Simulation summary

AlRh in Pm3̄m, 1/2[11̄1](110) slip; PBEsol on r²SCAN geometries (remark: not checked against measurements); γ-surface energy at the full slip vector, atoms relaxed only perpendicular to the slip plane: 1274 mJ/m²